DFT results

With r²SCAN, we obtain for EuPt₂Si₂ in P4/nmm a N_5d(EF) of Eu in states/(eV·Eu atom) of 0.43, a N_4f(EF) of Eu in states/(eV·Eu atom) of 1.48, a N_5d(EF) of Pt in states/(eV·Pt atom) of 0.29 and a N_3p(EF) of Si in states/(eV·Si atom) of 0.32.

Calculations on B₆CaNi₁₂ in R3̄m with r²SCAN yield a N_3d(EF) of Ca in states/(eV·Ca atom) of 0.13, a N_3d(EF) of Ni in states/(eV·Ni atom) of 0.51 and a N_2p(EF) of B in states/(eV·B atom) of 0.25.

With r²SCAN, we obtain for Hf₅MnRu₄ in P4/mmm a N_5d(EF) of Hf in states/(eV·Hf atom) of 0.15, a N_3d(EF) of Mn in states/(eV·Mn atom) of 1.22 and a N_4d(EF) of Ru in states/(eV·Ru atom) of 0.13.

Calculations on AuNiPt₂ in R3̄m with r²SCAN yield a N_3d(EF) of Ni in states/(eV·Ni atom) of 0.48, a N_5d(EF) of Pt in states/(eV·Pt atom) of 0.57 and a N_5d(EF) of Au in states/(eV·Au atom) of 0.10.